- amorphous Al2O3 with 7.2 OH/nm², reaction C4H12NOSi* + H2 → C4H13NOSi + H* at a full inhibitor layer of bis(dimethylamino)dimethylsilane (bound by SiMe2(NMe2)2 + H* → SiC4H12N* + C2H7N; 1.8 per nm²), lateral cell area 1.11 nm², under 10 Pa of gas: transition-state theory on rev-vdW-DF2//r2SCAN+rVV10 (remark: r2SCAN+rVV10 missed its lab check on layers' densities and losses; an unconfirmed saddle; one patch of a glass that a learned potential made; the slab has a lower form; with estimated vibrations) Arrhenius Ea of the reaction from the adsorbed state at 250 °C 1.89 eV, log10 of the forward rate constant from the adsorbed state (s⁻¹) at 250 °C -5.0, log10 of the reactive sticking probability at 250 °C -21.1
- bare W(110) slab, reaction Hf(MeCp)2Me(OMe) → C14H19HfO* + H* (by C-H scission; Hf(MeCp)2Me(OMe) = methoxo(methyl)bis(methylcyclopentadienyl)hafnium) at a full inhibitor layer of ethanol (bound by EtOH → C2H5O* + ½ H2; 6.7 per nm²), lateral cell area 1.48 nm², under 10 Pa of gas: transition-state theory on rev-vdW-DF2//r2SCAN+rVV10 (remark: not checked against measurements; an unconfirmed saddle; its electronic state is in doubt; the inhibitors move aside, over an unknown barrier; with estimated vibrations) Arrhenius Ea of the reaction from the adsorbed state at 250 °C 2.73 eV, log10 of the forward rate constant from the adsorbed state (s⁻¹) at 250 °C -15.6, log10 of the reactive sticking probability at 250 °C -29.3
- amorphous SiO2 with 4.1 OH/nm², reaction O-H* + Ru(EtCp)2 → O-Ru(EtCp)* + EtCpH (Ru(EtCp)2 = bis(ethylcyclopentadienyl)ruthenium) at a full inhibitor layer of benzotriazole (bound by benzotriazole + OH* → C6H4N3* + H2O; 2.1 per nm²), less one molecule per cell,, lateral cell area 1.45 nm², under 10 Pa of gas: transition-state theory on ωB97M-V//r2SCAN+rVV10 (remark: not checked against measurements; one patch of a glass that a learned potential made; the reference layer relaxed to a lower form; the slab has a lower form; with estimated vibrations) Arrhenius Ea of the reaction from the adsorbed state at 250 °C 1.93 eV, log10 of the forward rate constant from the adsorbed state (s⁻¹) at 250 °C -4.9, lg(k_rev/s⁻¹), T = 250 °C 6.4, Arrhenius activation energy for desorption of the gaseous product at 250 °C 1.20 eV, log10 k in s⁻¹ for the product desorption step at 250 °C 3.6, log₁₀ of the forward reaction rate per surface site (s⁻¹) at 250 °C, back reaction ignored -10.4
- beta-Si3N4 (0001) with 6.0 OH and 6.0 NH groups per nm², reaction O-H* + Hf(OiPr)4 → O-Hf(OiPr)3* + iPrOH (Hf(OiPr)4 = tetraisopropoxohafnium), lateral cell area 1.50 nm², under 10 Pa of gas: transition-state theory on ωB97M-V//r2SCAN+rVV10 (remark: r2SCAN+rVV10 missed its lab check on sticking probabilities; the slab has a lower form) Arrhenius Ea of the reaction from the adsorbed state at 250 °C 0.38 eV, log10 of the forward rate constant from the adsorbed state (s⁻¹) at 250 °C 9.1, lg(k_rev/s⁻¹), T = 250 °C 9.4, log10 of the reactive sticking probability at 250 °C 0.0
- amorphous HfO2 with 6.7 OH/nm², reaction O-H* + MoO2Cl2 → O-MoO2Cl* + HCl at a full inhibitor layer of acetylacetone (enol) (bound by Hacac + OH* → C5H7O2* + H2O; 3.3 per nm²), lateral cell area 1.19 nm², under 10 Pa of gas: transition-state theory on HSE06-D3(BJ)//r2SCAN+rVV10 (remark: not checked against measurements; from a constrained structure, not a true saddle; one patch of a glass that a learned potential made; with estimated vibrations) Arrhenius Ea of the reaction from the adsorbed state at 400 °C 0.86 eV, log10 of the forward rate constant from the adsorbed state (s⁻¹) at 400 °C 5.3, lg(k_rev/s⁻¹), T = 400 °C 9.8, log10 of the reactive sticking probability at 400 °C -6.3
- bare TiN(100), reaction [C6H13S]* + MoCl5 → Cl* + [C6H13S]MoCl4 at a full inhibitor layer of hexanethiol (bound by HexSH → C6H13S* + ½ H2; 5.6 per nm²), 1.78 nm² cell, gas at 10 Pa: transition-state theory on r2SCAN+rVV10 (remark: not checked against measurements; a higher saddle may lie on the way; from a constrained structure, not a true saddle; the adsorbed precursor is ionized, so this holds only at about one per cell; with estimated vibrations) Arrhenius Ea of the reaction from the adsorbed state at 400 °C 2.14 eV, log₁₀ of the Arrhenius prefactor for the surface reaction starting from the adsorbed state, in s⁻¹, at 400 °C 11.3, log10 of the forward rate constant from the adsorbed state (s⁻¹) at 400 °C -4.7
- bare Ru(0001) slab, reaction HfCp(NMe2)3 → C11H22HfN3* + H* (by C-H scission; HfCp(NMe2)3 = (cyclopentadienyl)tris(dimethylamido)hafnium) at a full inhibitor layer of hexafluoroacetylacetone (enol) (bound by Hhfac → C5HO2F6* + ½ H2; 2.5 per nm²), lateral cell area 1.57 nm², under 10 Pa of gas: transition-state theory on r2SCAN+rVV10 (remark: not checked against measurements; an unconfirmed saddle; the inhibitors move aside, over an unknown barrier; with estimated vibrations) Arrhenius Ea of the reaction from the adsorbed state at 250 °C 0.47 eV, log₁₀ of the Arrhenius prefactor for the surface reaction starting from the adsorbed state, in s⁻¹, at 250 °C 8.4, log10 of the forward rate constant from the adsorbed state (s⁻¹) at 250 °C 3.8, log10 of the reactive sticking probability at 250 °C -8.3
- bare Cu(111) slab, reaction Ru(EtCp)2 → C14H17Ru* + H* (by C-H scission; Ru(EtCp)2 = bis(ethylcyclopentadienyl)ruthenium) at a full inhibitor layer of butanethiol (bound by BuSH → C4H9S* + ½ H2; 6.1 per nm²), less one molecule per cell,, lateral cell area 1.48 nm², under 10 Pa of gas: transition-state theory on optB88-vdW//r2SCAN+rVV10 (remark: not checked against measurements; an unconfirmed saddle; with estimated vibrations) Arrhenius Ea of the reaction from the adsorbed state at 250 °C 2.40 eV, log10 of the forward rate constant from the adsorbed state (s⁻¹) at 250 °C -9.3, lg(k_rev/s⁻¹), T = 250 °C 7.9, log10 of the reactive sticking probability at 250 °C -18.7
- bare Mo(110) slab, reaction Mo(PhEt)2 → C16H19Mo* + H* (by C-H scission; Mo(PhEt)2 = bis(ethylbenzene)molybdenum) at a full inhibitor layer of acetic acid (bound by AcOH → C2H3O* + O* + ½ H2; 3.9 per nm²), less one molecule per cell,, lateral cell area 1.54 nm², under 10 Pa of gas: transition-state theory on optB88-vdW//r2SCAN+rVV10 (remark: not checked against measurements; an unconfirmed saddle; the adsorbed precursor is ionized, so this holds only at about one per cell; the inhibitors move aside, over an unknown barrier; with estimated vibrations) Arrhenius Ea of the reaction from the adsorbed state at 250 °C 0.15 eV, log10 of the forward rate constant from the adsorbed state (s⁻¹) at 250 °C 11.0